Task: estimate the TPSS result for TaAlSrBaO6 (F-43m) (remark: doubtful: it includes the strain energy of another functional's geometry).
Answer: energy of mixing from Sr2AlTaO6 and Ba2AlTaO6 in the Fm-3m structure 7.513 meV/atom